Computed values

PBEsol on HSE06 geometries predicts that the Cr$_{Ti}$ defect in rutile (TiO$_2$) (charge 0, spin 1, about C2 symmetry, nucleus: Cr with 6 O at 1.76 to 2.08 Å, part of the defect and with the most spin) (remark: transition-metal guests' couplings missed their lab check; the orbital term is left out, and may be large) has a ⁵³Cr isotropic HFCC a$_{iso}$ of 25.7 MHz and a chromium-53 anisotropic hyperfine coupling T (A∥ = a$_{iso}$ + 2T) of -8.95 MHz. HSE06 predicts that Cr on B's site in BN (F-43m) (charge -1, spin 2, about Cs symmetry, nucleus: Cr with 4 N at 1.84 to 1.87 Å, part of the defect and with the most spin) (remark: transition-metal guests' couplings missed their lab check; the orbital term is left out, and may be large) has a ⁵³Cr isotropic HFCC a$_{iso}$ of 15.7 MHz and a chromium-53 anisotropic hyperfine coupling T (A∥ = a$_{iso}$ + 2T) of 6.75 MHz.